RPBE predicts that the (10-14) facet of Zr2NiP2 [P63/mmc, #194] has a RPBE adsorption energy of H of -0.95 eV.
r2SCAN+rVV10 gives GdBiTe3 [R-3m] a shear modulus of elasticity of 16 GPa and a tensile modulus of 39 GPa.
HSE06, as a correction to r2SCAN+rVV10 predicts that the (110) facet of ordered Mg0.25Cd0.25Zn0.5S [I-42m, #121] (remark: from the mean of two faces 0.5 eV apart) has an ionisation potential at the HSE06 level of 6.86 eV and a HSE06 electron affinity of the most stable surface of 3.60 eV.
r²SCAN predicts that the (212) facet of MgSc6S8 [P-1, #2] has an E_vac − E_F of 3.0 eV.